Simulation summary

With DFT-r2SCAN, we obtain for hexagonal Zr2Zn2GaAl (P-6m2) a (ρλ)_max (worst transport axis) of 28.6 ×10⁻¹⁶ Ω m².

Calculations on tetragonal Sc4SnTe3 (I4/mmm) with r2SCAN+rVV10 yield a (ρλ)_max (worst transport axis) of 21.8 ×10⁻¹⁶ Ω m².

Calculations on tetragonal La2Pd3Ga4Ge (P-4m2) with DFT-r2SCAN yield a (ρλ)_max (worst transport axis) of 40.4 ×10⁻¹⁶ Ω m².

Calculations on trigonal Zr2In9 (P-3m1) with DFT-r2SCAN yield a (ρλ)_max (worst transport axis) of 19.3 ×10⁻¹⁶ Ω m².

Calculations on orthorhombic HfTa5Mo6 (Immm) with DFT-r2SCAN yield a (ρλ)_max (worst transport axis) of 7.97 ×10⁻¹⁶ Ω m².

Calculations on tetragonal Mn3FeIr12 (P4/mmm) with DFT-r2SCAN yield a (ρλ)_max (worst transport axis) of 11.5 ×10⁻¹⁶ Ω m² and a degree of spin polarization of the current of -10 %.

Calculations on hexagonal MgNb3S6 (P6_322) with DFT-r2SCAN yield a (ρλ)_max (worst transport axis) of 81.9 ×10⁻¹⁶ Ω m².

Calculations on orthorhombic Ca2Ni3Ge2 (Pmma) with DFT-r2SCAN yield a (ρλ)_max (worst transport axis) of 74.6 ×10⁻¹⁶ Ω m².

Calculations on orthorhombic BaCu3 (Pmmn) with DFT-r2SCAN yield a (ρλ)_max (worst transport axis) of 43.5 ×10⁻¹⁶ Ω m².

With DFT-r2SCAN, we obtain for PuSi2 (P6/mmm) a (ρλ)_max (worst transport axis) of 48.1 ×10⁻¹⁶ Ω m².

With DFT-r2SCAN, we obtain for hexagonal V4C2SbS (P-6m2) a (ρλ)_max (worst transport axis) of 30.2 ×10⁻¹⁶ Ω m².

Calculations on rhombohedral Sc4Co3Pt (R-3m) with DFT-r2SCAN yield a (ρλ)_max (worst transport axis) of 15.8 ×10⁻¹⁶ Ω m² and a degree of spin polarization of the current of 67 %.

Calculations on tetragonal CoPt9In2 (P4/mmm) with DFT-r2SCAN yield a (ρλ)_max (worst transport axis) of 16.2 ×10⁻¹⁶ Ω m² and a degree of spin polarization of the current of 14 %.

With DFT-r2SCAN, we obtain for trigonal BaAu8Bi3 (P3m1) a (ρλ)_max (worst transport axis) of 43.2 ×10⁻¹⁶ Ω m².

Calculations on tetragonal Ba4Nb3O10 (I4/mmm) with DFT-r2SCAN yield a (ρλ)_max (worst transport axis) of 63.3 ×10⁻¹⁶ Ω m².

With DFT-r2SCAN, we obtain for tetragonal In10GaSn4 (I4/m) a (ρλ)_max (worst transport axis) of 23.0 ×10⁻¹⁶ Ω m².

With DFT-r2SCAN, we obtain for monoclinic Ca2CuP2 (C2/m) a (ρλ)_max (worst transport axis) of 408 ×10⁻¹⁶ Ω m².

Calculations on orthorhombic In3Ga4Sn (Pmmn) with DFT-r2SCAN yield a (ρλ)_max (worst transport axis) of 16.8 ×10⁻¹⁶ Ω m².

Calculations on tetragonal HfTi4Cu (P4/mmm) with DFT-r2SCAN yield a (ρλ)_max (worst transport axis) of 17.0 ×10⁻¹⁶ Ω m².

With DFT-r2SCAN, we obtain for Ta5Mo4Zn (P4/mmm) a (ρλ)_max (worst transport axis) of 24.3 ×10⁻¹⁶ Ω m².

With DFT-r2SCAN, we obtain for Fe6Pd5Pt (Immm) a (ρλ)_max (worst transport axis) of 10.3 ×10⁻¹⁶ Ω m² and a degree of spin polarization of the current of 45 %.

With DFT-r2SCAN, we obtain for tetragonal Sc2IrAu (P4/mmm) a (ρλ)_max (worst transport axis) of 17.0 ×10⁻¹⁶ Ω m².

Calculations on hexagonal NdAuSb (P6_3/mmc) with DFT-r2SCAN yield a (ρλ)_max (worst transport axis) of 409 ×10⁻¹⁶ Ω m².

With DFT-r2SCAN, we obtain for CoRh4Ir5 (P4/mmm) a (ρλ)_max (worst transport axis) of 11.9 ×10⁻¹⁶ Ω m².